We ran LAK on r²SCAN geometries on a Zn atom (bonded to 4 O; to 5 O without the defect; 1.90 Å from the defect) at an O vacancy (charge 0; the missing O was bonded to 1 In and 3 Zn; nearest metals Zn at 1.7 Å, Zn at 1.9 Å, In at 2.0 Å, Zn at 2.5 Å and Ga at 3.5 Å) in amorphous InGaZnO4 (remark: such values missed their lab check; a learned potential made the glass; it may ionize in a larger cell) and found that its QCC C_Q for Zn-67 is 31.4 MHz.